Calculated properties

Q: What does PBEsol give for Si substituting for Bi in Na2InBiI6 (R3) (1 in 4) (remark: doubtful)?
A: The substitutional energy is 1.22 eV.